Q: What does r²SCAN give for BaHf(PO4)2 (P-3, trigonal)?
A: The electrons per atom (filled shells, O 2p) is 5.1 and the band centre from the valence band top (filled shells, O 2p) is -2.54 eV.